DFT results

fcc metallic silver, under 15 GPa pressure | DFT (r2SCAN) | theoretical VBM–CBM gap: 0.00 eV; vs experiment: Ag (Fm-3m) at ambient pressure: band gap = 0 eV (a metal, no gap)
AlGaP₂ (space group P3m1), (0001) biaxial strain, ε = -1% | DFT (PBEsol) | volume per atom: 20.0 Å3/atom
wurtzite ZnTe (space group P63mc) | DFT (PBEsol) | stiffness matrix element C44: 19.52 GPa | Poisson's ratio νH in the Hill approximation: 0.296 | polycrystalline longitudinal elastic wave velocity vl: 3.781 km/s | polycrystalline shear wave velocity: 2.034 km/s | Debye temperature from elastic constants: 222.8 K; vs experiment: ZnTe (F-43m): Poisson's ratio = 0.3, longitudinal speed of sound = 3.8 km/s (298 K); ZnTe (cubic, F-43m): Debye temperature = 225 K (single crystal)
magnesium germanium nitride (MgGeN₂) (space group R-3m) | DFT (PBEsol) | stiffness matrix element C33: 432.5 GPa | stiffness matrix element C44: 130.7 GPa | Poisson's ratio νH in the Hill approximation: 0.193 | polycrystalline longitudinal elastic wave velocity vl: 8.556 km/s | polycrystalline shear wave velocity: 5.275 km/s | Debye temperature from elastic constants: 818.9 K
rock-salt BaS (space group Fm-3m), -0.75% biaxial strain in the (111) plane | PBE0 | theoretical minimum direct energy gap: 4.024 eV; vs experiment: unstrained BaS (NaCl structure, Fm-3m): smallest direct gap = 3.94 eV (2 K, at X)
PbZnSe2 (space group P-4m2) | DFT (PBEsol) (remark: doubtful) | ε∞ (isotropic average): 9.205 | orientationally averaged refractive index in the long-wavelength limit: 3.034
AgCuIrRu (space group P4mm) | DFT (PBEsol) | stiffness matrix element C33: 254.9 GPa | stiffness matrix element C44: 113.7 GPa | unscreened plasma energy averaged over polarisation directions: 5.040 eV | intraband plasma frequency ωp (E ∥ ab): 5.471 eV | c-axis unscreened plasma energy: 4.044 eV | mean ρ0 × λ over crystal directions: 9.861 10⁻¹⁶ Ω m²
AsPY₂ (space group P4/mmm) | PET-OMAD-S (machine-learned potential) | polycrystalline shear wave velocity: 3.106 km/s | Debye temperature from elastic constants: 360.8 K